{"compound": "CaTaVO₆", "space_group": "No. 8", "method": "PBEsol", "remark": "doubtful: the cell and its end members may not have kept one structure", "E_mix (ref. CaV₂O₆ and CaTa₂O₆, both C2/m) [meV per atom]": 59.93}